DFT results

compound; space group; system; functional; bulk modulus [GPa]; experiment
YInSc2N4; R-3m; -; DFT-PBEsol; 191; -
β-Li3N; -; -; DFT-PBEsol; 69; -
BiCoTi; F-43m; -; PET-OMat-S+D3(BJ) (machine-learned potential); 136; -
face-centered cubic Pt; -; -; DFT-PBE; 250; bulk modulus = 278 GPa (compressibility)
ZnTe; F-43m; +1% biaxial strain in the (001) plane; DFT-PBEsol; 50; unstrained ZnTe (F-43m): bulk modulus = 50.9 GPa
AuScC; P6_3mc; -; DFT-PBEsol; 133; -
GaIn3Sb4; P-43m; -; PET-OMAD-S (machine-learned potential); 42; -
cubic SrCl2; -; -; PBE+D3(BJ); 37; bulk modulus = 33.5 GPa (fluorite, single crystal, 300 K, adiabatic, Hill average from single-crystal elastic constants, ultrasonic pulse)